r2SCAN+rVV10 predicts that a platinum-for-antimony substitution (3-fold site) in stibnite diantimony trisulfide (Pnma) (substitution level 1/16) has a substitutional energy of 1.07 eV.